We ran transition-state theory on optB88-vdW//r2SCAN+rVV10 (no better than guessing on published processes) on the initial uptake of tetrakis(dimethylamido)hafnium with no inhibitor on TiN(111), with a full layer of NH in the places of the next N versus amorphous HfO2 with 6.7 OH per nm² (at 10 Pa precursor) (remark: r2SCAN+rVV10 missed its lab check on sticking probabilities; first steps on ideal surfaces, not a film's selectivity; one patch of a glass that a learned potential made; this approach missed its lab check on selectivity) and found that its log10 of the uptake rate on NH-covered TiN over that on HfO2 (150 °C) is -6.5, its log10 of the uptake rate on NH-covered TiN over that on HfO2 (250 °C) is -6.9 and its log10 of the uptake rate on NH-covered TiN over that on HfO2 (350 °C) is -7.2.